MgAlB4 [P6/mmm], tin dopant on a magnesium site (Sn_Mg), sublattice concentration 1/4 / PET-MAD-S 1.6 (machine-learned potential) / substitution energy: 3.46 eV
Zr5Si3 [Fmmm], Mo substituting for Zr (14-fold site), 1 in 20 / r2SCAN+SOC / substitution energy: 0.16 eV
Ca2BiSbO6 [R3], hafnium dopant on a bismuth site (Hf_Bi), sublattice concentration 1/4 / PBEsol / substitution energy: -5.00 eV
Sb2SSe2 [R3m], Br substituting for S, 1 in 7 / HSE06+D3(BJ) / substitution energy: 0.17 eV
orthorhombic MgGeN2 [Pna21], Co substituting for Ge, 1 in 8 / LDA (remark: doubtful: it includes the strain energy of another functional's geometry) / substitution energy: 3.79 eV
PbTe2 [I4/mcm], Br substituting for Te, 1 in 16 / PBEsol / substitution energy: -0.53 eV
anosovite-type tantalum(V) nitride, zirconium dopant on a tantalum site (Zr_Ta) (site 2 of 2), sublattice concentration 1/18 / r2SCAN+rVV10 / substitution energy: 0.58 eV
indium monoselenide [Pmmn], cadmium dopant on an indium site (Cd_In) (6-fold site), sublattice concentration 1/12 / PBEsol / substitution energy: 0.15 eV
Ca2Pd4SnGe3 [P-4m2], silicon dopant on a germanium site (Si_Ge) (4-fold site), sublattice concentration 1/12 / PBEsol / substitution energy: -0.01 eV
GaAl5 [P-6m2], indium dopant on a gallium site (In_Ga), sublattice concentration 1/4 / r2SCAN+D3(BJ) / substitution energy: 0.54 eV
Sn3PtS7Te [R3m], chromium dopant on a platinum site (Cr_Pt), sublattice concentration 1/4 / PBEsol / substitution energy: -0.29 eV
BaYMn4P4 [P4/mmm], selenium dopant on a phosphorus site (Se_P) (4-fold site), sublattice concentration 1/16 / r2SCAN / substitution energy: 0.10 eV
scheelite-type SrMoO4 [I41/a], Re substituting for Sr, 1 in 4 / PBEsol / substitution energy: 8.98 eV
V3B2 [P4/mbm], Pb substituting for V (6-fold site), 1 in 18 / r2SCAN / substitution energy: 7.10 eV
In4Ga3As7 [Cm], lead dopant on an indium site (Pb_In) (site 3 of 4), sublattice concentration 1/12 / r2SCAN+rVV10 (remark: doubtful: it includes the strain energy of another functional's geometry) / substitution energy: 1.34 eV
HfSnS3Te [P3m1], P substituting for S (site 1 of 3), 1 in 12 / rVV10 / substitution energy: 2.10 eV
V2CrGaO6 [R3], Ni substituting for V (site 1 of 2), 1 in 8 / HSE06 (remark: doubtful: it includes the strain energy of another functional's geometry) / substitution energy: 3.96 eV
trivanadium tetrasulfide [P63/m], nitrogen dopant on a sulfur site (N_S) (4-fold site), sublattice concentration 1/16 / HSE06 (remark: doubtful: it includes the strain energy of another functional's geometry) / substitution energy: 1.15 eV
MgCdHg2Te4 [P-42m], Ga substituting for Cd, 1 in 4 / r2SCAN / substitution energy: 1.13 eV
MgZn3Se2Te2 [P3m1], antimony dopant on a zinc site (Sb_Zn) (next to 1 Se and 3 Te), sublattice concentration 1/12 / MACE-MPA-0 (machine-learned potential) / substitution energy: 2.32 eV
InGa3Se4, germanium dopant on a gallium site (Ge_Ga) (site 3 of 3) in a sheet, sublattice concentration 1/12 / r2SCAN (remark: doubtful) / substitution energy: 1.92 eV
Y4Rh3Au [P4/mmm], lanthanum dopant on an yttrium site (La_Y) (13-fold site), sublattice concentration 1/16 / SevenNet-l3i5 (machine-learned potential) / substitution energy: 0.28 eV
LaPdIn4 [P21/m], cadmium dopant on an indium site (Cd_In) (6-fold site), sublattice concentration 1/16 / r2SCAN+D3(BJ) / substitution energy: 0.15 eV
alpha-gallium oxide [R-3c], bromine dopant on an oxygen site (Br_O), sublattice concentration 1/24 / AM05 (remark: doubtful: it includes the strain energy of another functional's geometry) / substitution energy: 6.33 eV